Formula; Symmetry; System; Theory; Remark; Result
tetragonal (P42/nmc) ZrO2 with La on 12.5% of the cation sites and compensating vacancies on 3.12% of the O sites; -; clamped to the polar phase's (001) plane at +2% biaxial strain, in its own lowest orientation, one quasi-random Zr28La4O62 cell; r2SCAN+rVV10; the tetragonal cell is distorted, and is tetragonal only on average; average in-plane stress (positive = tensile, negative = compressive) 6.3 GPa
IrO₂; P4₂/mnm, tetragonal; gold interstitial; PBEsol on r2SCAN geometries; not checked against measurements; E_sol(Au) vs. bulk Au 7.14 eV
ordered Mg₀.₇₅Cd₀.₂₅Te; P4̄3m, cubic; chromium substituting for magnesium, chemically ordered alloy; r2SCAN+rVV10 with HSE06 band edges; this method missed its lab check on levels; "0–0 transition energy for hole capture starting from charge state -1 1.88 eV; relaxation energy for hole capture in charge state -1 0.21 eV; mean phonon energy E_ph for capture of a hole by the -1 charge state 22 meV; lower limit on the Huang–Rhys factor for hole capture by a center of charge -1 9.6; classical hole capture barrier (q = -1) 3.31 eV; emission FWHM at 300 K for hole capture in charge state -1 0.25 eV"
α-Al2O3; R-3c; C on Al's site next to a vacancy of O, net spin 1 μB at charge 0 and 2 μB at charge -1; HSE; "it has rearranged away from the named sites; one charge is never the lowest (negative U); the same atoms are lower as another defect; the carrier changes its orbital on the way; one vibration describes it poorly; such barriers missed their lab check, and real ones can be far lower"; Marcus barrier for electron capture in charge state 0 0.05 eV
3C-SiC crystal (F-43m) with 3.0×10²¹ cadmium atoms per cubic centimeter incorporated on 6.25% of its silicon sites; -; periodic neutral impurities, r2SCAN lattice of the undoped host, spin-orbit coupling neglected; TASK on r2SCAN geometries; "not checked against measurements; its carriers are neither clearly free nor bound; the valence band edge is ill-defined"; "doping-induced shift of the lowest level of the split valence band edge (majority spin) -0.644 eV; spectral weight, lowest split VBM level (majority spin) 37 %; change in energy with doping of the next-to-lowest level split from the top of the valence band, for majority spin 0.294 eV; share of the valence-band-edge spectral weight in its second-lowest split component (majority spin) 52 %"
the gas-phase dissociative ionization e⁻ + Pt(MeCp)Me2(NH2) → PtMe2(NH2)⁺ + MeCp + 2 e⁻; -; -; B2GP-PLYP-D3(BJ)//ωB97X-D3(BJ); not checked against measurements; 0 K thermochemical threshold energy 10.03 eV
gaseous SbCl3(SMe2)⁻; -; doublet, anion of: trichloro(dimethyl sulfide)antimony; ωB97X-D3(BJ); -; "maximum Hirshfeld net spin (α − β) at any one chlorine centre 0.07; Hirshfeld spin population on the dimethyl sulfide ligand 0.04"
GaN; -; magnesium substituting for gallium adjacent to a gallium monovacancy, total magnetization (μB): 1 for q = +1, 0 for q = 0; DD-r2SCAN; -; "(0/+) thermodynamic transition level above the valence band edge 1.36 eV; (0/+) thermodynamic transition level below the conduction band edge 2.34 eV"
SiO₂ on InGaZnO₄ (both amorphous); -; "O atom (bonded to 2 Ga at 1.83 Å with an angle of 139°; 2.9 Å from the defect's centre; 3.0 Å into the amorphous InGaZnO4 from the interface) at an O vacancy with 2 N in place of 2 O beside it (charge 0; 1.0 Å into the amorphous InGaZnO4 from the interface) in a stack"; HSE06 ΔSCF; "atoms' shifts narrowly missed their lab check; one small model of the interface; includes a wider rearrangement of the stack"; O 1s core-level shift with respect to the mean binding energy in the interior of a-InGaZnO₄ without the defect -0.28 eV
missing In atom near the interface of an Al₂O₃ film on In₀.₅Ga₀.₅As(110); -; 2.6 Å into the In0.5Ga0.5As from interface 2, the lower (110) face of In0.5Ga0.5As against Al2O3, at a site bonded to 4 As, Fermi level at the VBM of In0.5Ga0.5As, against tetragonal In; HISS; "one site in one model; includes a wider rearrangement of the stack; the carrier is trapped on other atoms nearby; the defect moves or rebonds away from this site; not converged with the cell's size; an unsure charge correction; a hybrid's energy for a metal is a doubtful reference; not checked against measurements"; formation energy, charge state -2 2.88 eV
bare 4H-SiC(11-20); -; "surface C atom (bonded to 3 Si, and to C of the adsorbate; 0.1 Å above the adsorbate-free surface's top heavy atom) beside intact adsorbed pyridine, coverage 0.93 per nm²"; r2SCAN+rVV10; -; "length of the shortest carbon–silicon bond 1.85 Å; largest bond length d(C–Si) 1.99 Å; C–C bond length to the adsorbate 1.63 Å"
fluorinated bixbyite-type In₂O₃(111) with 3.4 F atoms/nm² in bridge sites; -; "surface In atom (bonded to 5 O, and to O of the adsorbate; 1.6 Å below the adsorbate-free surface's top heavy atom) beside reacted acetylacetone (enol) (split into C5H7O2 (on In) and H (on O)), adsorbed at a surface density of 0.56 × 10¹⁴ per cm²"; PBEsol ΔSCF on r2SCAN+rVV10 geometries; "its lab check passed, but had no case like this; its calibration, in a metal, may not carry over; other products may be lower"; In 3d5/2 binding energy (referenced to the vacuum level of the adsorbate-free surface, calibrated to one measured line) 449.89 eV